Computed values

r2SCAN+rVV10 run on cubic Laves phase MgCu₂(100) deposited on rhombohedral AlF₃(011̄2) finished: shortest nearest-neighbor distance across the interface = 1.96 Å, interfacial dipole energy = -2.12 eV
r2SCAN+rVV10 run on orthorhombic Sb₂S₃(101) deposited on cubic Si(100), fit 4 finished: shortest nearest-neighbor distance across the interface = 2.11 Å, interfacial dipole energy = 0.164 eV
r2SCAN+rVV10 run on R-3m NiCl2(0001) on Fd-3m Si(111) finished: shortest nearest-neighbor distance across the interface = 3.35 Å
r2SCAN+rVV10 run on tetragonal CaMoO₄(001) deposited on cubic C(110), fit 3 finished: shortest nearest-neighbor distance across the interface = 1.39 Å
r2SCAN+rVV10 run on P42/mnm MoO2(100) on R-3m B6As(10-11) finished: shortest nearest-neighbor distance across the interface = 1.44 Å, interfacial dipole energy = 0.357 eV
r2SCAN+rVV10 run on cubic CuI(110) deposited on cubic C(100), fit 3 finished: shortest nearest-neighbor distance across the interface = 1.92 Å
r2SCAN+rVV10 run on orthorhombic RuB₂(110) deposited on tetragonal PbTiO₃(100) finished: shortest nearest-neighbor distance across the interface = 1.40 Å, interfacial dipole energy = 1.51 eV
r2SCAN+rVV10 run on cubic TiW(110) [bcc (110)] deposited on orthorhombic Ca₃SiO(001) finished: shortest nearest-neighbor distance across the interface = 2.52 Å, interfacial dipole energy = 2.69 eV
r2SCAN+rVV10 run on tetragonal WSi₂(001) deposited on monoclinic La₂SiO₅(100), fit 2 finished: shortest nearest-neighbor distance across the interface = 1.74 Å, interfacial dipole energy = 2.85 eV
r2SCAN+rVV10 run on hexagonal VB₂(101̄2) deposited on zinc-blende BN(110) finished: shortest nearest-neighbor distance across the interface = 1.66 Å, interfacial dipole energy = -1.33 eV
r2SCAN+rVV10 run on hexagonal LaGa₂(101̄1) deposited on rhombohedral AgScO₂(011̄2), fit 2 finished: shortest nearest-neighbor distance across the interface = 1.95 Å, interfacial dipole energy = 0.170 eV
r2SCAN+rVV10 run on B1 NdTe(100) deposited on hexagonal MoS₂(0001) finished: shortest nearest-neighbor distance across the interface = 2.82 Å, interfacial dipole energy = -1.85 eV
r2SCAN+rVV10 run on trigonal PtSe₂(0001) deposited on rhombohedral LiCoO₂(0001) finished: shortest nearest-neighbor distance across the interface = 2.56 Å, interfacial dipole energy = 2.63 eV
r2SCAN+rVV10 run on hexagonal K₃P(101̄0) deposited on cubic Si(111) finished: shortest nearest-neighbor distance across the interface = 2.26 Å
r2SCAN+rVV10 run on hexagonal Ru(0001) deposited on monoclinic Y₂SiO₅(111̄) finished: shortest nearest-neighbor distance across the interface = 2.03 Å, interfacial dipole energy = 2.06 eV
r2SCAN+rVV10 run on 3C-Ag(100) deposited on monoclinic V₂Se₉(110) finished: shortest nearest-neighbor distance across the interface = 2.60 Å, interfacial dipole energy = -0.904 eV
r2SCAN+rVV10 run on C2/c YNbO4(22-1) on Fd-3m Si(111) finished: shortest nearest-neighbor distance across the interface = 1.70 Å
r2SCAN+rVV10 run on orthorhombic ZrSi(010) deposited on cubic GeTe(100) finished: shortest nearest-neighbor distance across the interface = 2.54 Å, interfacial dipole energy = 0.129 eV
r2SCAN+rVV10 run on B2 HoHg(110) deposited on monoclinic AlNbO₄(110) finished: shortest nearest-neighbor distance across the interface = 2.25 Å, interfacial dipole energy = 0.0174 eV
r2SCAN+rVV10 run on Fm-3m LaSe(100) on R3m BaTiO3(11-20) finished: shortest nearest-neighbor distance across the interface = 2.17 Å, interfacial dipole energy = -1.27 eV
r2SCAN+rVV10 run on fcc Cu(100) deposited on cubic SrO(100) finished: shortest nearest-neighbor distance across the interface = 2.25 Å, interfacial dipole energy = 2.95 eV
r2SCAN+rVV10 run on face-centered cubic Pd(111) deposited on hexagonal Al₅C₃N(0001), fit 2 finished: shortest nearest-neighbor distance across the interface = 2.36 Å, interfacial dipole energy = 1.57 eV
r2SCAN+rVV10 run on Fm-3m Ag(100) on I4/mmm Cs2HgO2(001) finished: shortest nearest-neighbor distance across the interface = 3.54 Å, interfacial dipole energy = 1.59 eV
r2SCAN+rVV10 run on cubic VH₂(111) deposited on 6H SiC(101̄0) finished: shortest nearest-neighbor distance across the interface = 2.02 Å, interfacial dipole energy = -0.218 eV
r2SCAN+rVV10 run on fcc Co(111) deposited on hexagonal CaAgAs(101̄0) finished: shortest nearest-neighbor distance across the interface = 2.44 Å, interfacial dipole energy = 1.59 eV
r2SCAN+rVV10 run on orthorhombic YGe(001) deposited on trigonal CaMg₂Sb₂(0001) finished: shortest nearest-neighbor distance across the interface = 2.66 Å, interfacial dipole energy = -0.363 eV
r2SCAN+rVV10 run on Fm-3m NiSi2(111) on Pnma Ca3AsN(100), fit 4 finished: shortest nearest-neighbor distance across the interface = 1.71 Å, interfacial dipole energy = 2.73 eV
r2SCAN+rVV10 run on 3C-Ag(111) deposited on monoclinic LaTaO₄(100), fit 3 finished: shortest nearest-neighbor distance across the interface = 2.46 Å, interfacial dipole energy = 1.00 eV
r2SCAN+rVV10 run on Im-3m Ta(100) on I41/a CaZnF4(001) finished: shortest nearest-neighbor distance across the interface = 2.08 Å, interfacial dipole energy = 0.0874 eV
r2SCAN+rVV10 run on marcasite-type NiSb₂(010) deposited on orthorhombic Bi₂GeO₅(100) finished: shortest nearest-neighbor distance across the interface = 2.10 Å, interfacial dipole energy = -0.0679 eV
r2SCAN+rVV10 run on trigonal Ge₂Sb₂Te₅(0001) deposited on cubic Si(111) finished: shortest nearest-neighbor distance across the interface = 2.65 Å
r2SCAN+rVV10 run on fcc Cu(110) deposited on cubic In₂O₃(110) finished: shortest nearest-neighbor distance across the interface = 1.93 Å, interfacial dipole energy = 0.148 eV